Crystal	Space group	System	experimental value	Theory	Computed band gap [eV]
monoclinic NaP2BiSe6	P21	-	-	HSE06@PBE	2.52
Zn2SiO4	I-42d	-	Zn2SiO4 (willemite, R-3): band gap 5.4 eV	HSE06@PBE	4.70
cubic ordered LiTa0.5Nb0.5O3	Fm-3m	-	-	WC	1.83
SrHfO3	Pm-3m	at 20 GPa	SrHfO3 (cubic perovskite, Pm-3m) at ambient pressure: band gap 6.1 eV	rSCAN	4.51
orthorhombic Mn2AuAl	Pmmm	-	-	DFT-r2SCAN	0.00
trigonal WMo2S6	P3m1	-	-	PBE0@PBE	1.97
beta-K2CO3	-	+1.5% strain applied along the [010] axis	-	r2SCAN+rVV10	4.54
TiO2(B)	-	+2.4% isotropic strain within the (010) plane	TiO2 (TiO2 (B), C2/m): band gap 3.0 eV (n-type)	GFN1-xTB (tight binding)	2.09
tetragonal ordered Rb0.5K0.5MgF3	P4/mmm	-1.6% isotropic strain within the (001) plane	-	HSE06@PBE	9.73
spinel Sn3N4	Fd-3m	-	band gap 1.6 eV (γ, spinel, direct, approximate)	DFT-PBEsol	0.47
Pb2CoZnO4	P4/mmm	-	-	PBE+U	0.00
trigonal SnSi5C6	P3m1	+0.8% strain applied along the [0001] axis	-	GFN1-xTB (tight binding)	1.93
In2Ga2Al3P7	I-4m2	-	-	DFT-PBEsol	1.46
rhombohedral BiSb3S6	R3m	-	-	DFT-HSE06	0.65
4H-ZnS	-	-	band gap 3.85 eV (4H)	DFT-PBEsol	2.12
rhombohedral InAlAsBi	R3m	lattice parameters set to InAlAsSb values	-	B3LYP	0.36